Simulation summary

| Formula | Space group | Case | Functional | Remark | Result |
|---|---|---|---|---|---|
| α-Al2O3 | R-3c | interstitial Al, net spin 1 μB at charge 0 and 0 μB at charge -1, in a metastable form at charge 0 | DD-r2SCAN | such values missed their lab check | emission width at 0 K (hole capture at charge -1) 0.67 eV |
| AlN(101̄0) passivated with one OH group on every outermost Al and one H atom on every outermost N | - | band of the N-H stretch of weakly hydrogen-bonded NH bonded to three Al (2 modes per cell) at the reacting site before the step O-H* + MoO2Cl2 → O-MoO2Cl* + HCl, A_cell = 0.9 nm² | PBEsol | - | harmonic wavenumber (intensity-weighted mean) 3207 cm-1 |
| Ge(111), with one F on each top Ge atom | - | etch step (*Ge)2GeF2 + H2O(g) → (*Ge)GeF2(OH) + *GeH (H2O breaking the Ge-Ge back bond; once the site has reacted with 1 F2), 1.25 nm² cell | transition-state theory on HSE06-D3(BJ)//r2SCAN+rVV10 | r2SCAN+rVV10 missed its lab check on barriers; an adsorbed atom starts beneath the surface | log10 of the rate of crossing the barrier in s⁻¹ (from the gas at 1 Torr, per free site, 25 °C) -10.2; log10 of the rate of crossing the barrier in s⁻¹ (from the gas at 1 Torr, per free site, 250 °C) -4.9; log10 of the rate of crossing the barrier in s⁻¹ (from the gas at 1 Torr, per free site, 600 °C) -1.9; log10 of the rate constant of crossing the barrier in s⁻¹ (from the adsorbed state, 25 °C) -6.5; log10 of the rate constant of crossing the barrier in s⁻¹ (from the adsorbed state, 250 °C) 1.7; log10 of the rate constant of crossing the barrier in s⁻¹ (from the adsorbed state, 600 °C) 6.1 |
| amorphous In-Ga mixed oxide with a molar In-to-Ga ratio of 1:5 | - | O atom (bonded to 1 In and 2 Ga; to 3 Ga without the defect; 2.06 Å from the defect) at an O vacancy holding one H (charge +1; as H on metal; the missing O was bonded to 1 In and 2 Ga; nearest metals Ga at 1.7 Å, In at 2.2 Å, Ga at 2.8 Å, Ga at 3.0 Å and Ga at 3.3 Å) | r²SCAN | not checked against measurements; a learned potential made the glass; includes a lasting rearrangement of the glass; without the cell's charged background, about 0.2 eV higher per unit of positive charge; with the core hole its sign may differ | initial-state O 1s binding-energy shift (relative to its element's mean in the defect-free film) -0.22 eV; initial-state O 1s binding-energy shift (relative to the same atom without the defect) -0.05 eV |
| amorphous Ga-Zn oxide (Ga:Zn = 1:5) | - | O atom (neighbours Ga at 1.85 Å (which has 4 O), Zn at 1.88 Å (4 O), Zn at 1.91 Å (4 O)), defect-free, quenched sample 2, 1 eV broadening, energy scale calibrated to ZnO's measured peak | r2SCAN with half a core hole | such values missed their lab check; a learned potential made the glass | onset of the O K-edge absorption (where the cross-section reaches 0.25 Mb) 531.90 eV; centroid of the O K-edge absorption (over 528 to 548 eV) 539.06 eV; peak energy of the O K-edge absorption (1st of 3 peaks) 536.3 eV; peak energy of the O K-edge absorption (2nd of 3 peaks) 538.9 eV; peak energy of the O K-edge absorption (3rd of 3 peaks) 546.8 eV |
| clean Al(111) | - | ordered monolayer of the carboxylic acid C11H5F17O2 (R-COOH → RCOO* + ½ H2, R = 1H,1H,2H,2H-perfluorodecyl), 1-molecule cell, 3.63 molecules/nm² | r2SCAN+rVV10 on rev-vdW-DF2 geometries | this kind of calculation missed its lab check; such changes were mostly too negative; a thicker slab binds a little more weakly | change in work function on coating 0.32 eV |
| ligand-exchange intermediate for TiH₃Cl(g) + BH₃(g) → TiH₄(g) + BH₂Cl(g) | - | 2S+1 = 1, both reactant-side and product-side bonds present | r2SCAN-D4//ωB97X-D3(BJ) | not checked against measurements | enthalpy at 298 K relative to the separated reactants -90.5 kJ/mol |
| Si(111), with one Cl on each top Si atom | - | surface Si atom (bonded to 3 Si, and to F of the adsorbate; 2.1 Å below the adsorbate-free surface's top heavy atom) beside reacted ClF3 (split into Cl (on Si), 2 × F (on Si) and Cl2FSi (with Cl2Si from the slab, with no bond to the surface)), coverage 0.87 per nm² | PBEsol ΔSCF on r2SCAN+rVV10 geometries | other products may be lower | core-level Si 2p3/2 binding energy (from the vacuum level of the adsorbate-free surface, calibrated to one measured line) 105.92 eV; core-level Si 2p3/2 binding-energy shift (relative to the substrate's own line) 0.78 eV |
| B1 MgO | - | interstitial H adjacent to a Ga-on-Mg substitution, ground-state structure at each charge state q | r²SCAN | the pair may not be bound; not checked against measurements | relaxation volume (charge +2, Fermi level at the valence band top) 6.0 Å³; relaxation volume (charge +2, Fermi level at the conduction band bottom) 25.6 Å³; slope of the formation energy with tensile biaxial strain in the (001) plane (charge +2, Fermi level at the valence band top) -86 meV/%; slope of the formation energy with tensile strain under uniaxial stress along [110] (charge +2, Fermi level at the valence band top, minimum over orientations) -61 meV/%; slope of the formation energy with tensile strain under uniaxial stress along [110] (charge +2, Fermi level at the valence band top, maximum over orientations) -21 meV/% |
| lone Mo adatom on the Mg-alloyed Ta(110) surface, with Mg in 25% of top-layer sites | - | - | PBEsol | not checked against measurements; the adatom is metastable, as it's lower once it enters or rearranges the surface; the added element's arrangement is assumed | barrier for exchange with a surface atom 0.835 eV |
| baddeleyite-type HfO₂ | - | Ca-on-Hf substitution, charge -1, spin 1/2, about C1 symmetry, nucleus: Ca with 7 O at 2.20 to 2.41 Å, part of the defect, 2.28 Å from the atom with the most spin | DD-PBE0 on HSE06 geometries | this charge is never the stable one | quadrupole coupling eQVzz/h of ⁴³Ca -1.72 MHz; net spin on the atom (in its Voronoi cell) -0.002 electrons |
| gaseous YF | - | name: yttrium monofluoride | binary-encounter-Bethe (BEB) theory on G0W0 levels//ωB97X-D3(BJ) | not checked against measurements | peak total electron-impact ionization cross section 7.12 Å²; electron energy at the peak of the ionization cross section 53 eV |